Q: What does r2SCAN+rVV10 with HSE06 band edges give for an aluminum dopant on a tin site (AlSn) in triclinic Sn(IO₃)₄ (tin(IV) iodate) [P-1, No. 2]?
A: The charge-state transition level (0/−1) referenced to the VBM is 0.85 eV and the charge-state transition level (0/−1) under the CBM is 3.36 eV.